Simulation summary

- CO₂ (carbon dioxide) (space group P4₂/mnm, No. 136), 4 GPa: LDA (remark: doubtful: it includes the strain energy of another functional's geometry) enthalpy relative to the P41212 phase 1035 meV atom⁻¹